DFT results

[r2SCAN+rVV10 with HSE06 band edges] Fd-3m MgAl2O4(110) on Fd-3m CoAl2O4(110): Ev(MgAl₂O₄) - Ev(CoAl₂O₄) = -1.80 eV, Ec(MgAl₂O₄) - Ec(CoAl₂O₄) = 0.386 eV